Computed values

electron-impact fragmentation of MnI(CO)2 gas into the anion MnI(CO)⁻ and the cation CO⁺ by B2GP-PLYP-D3(BJ)//ωB97X-D3(BJ) (remark: not checked against measurements; spin-contaminated) -> 0 K thermochemical threshold energy 13.58 eV
cubic NiAl (Pm-3m), Mo diffusing by the vacancy mechanism, substitutional on the Al site, paired with V_Al by optB86b-vdW on r2SCAN geometries (remark: not checked against measurements) -> solute–vacancy binding energy (positive = attractive) 0.32 eV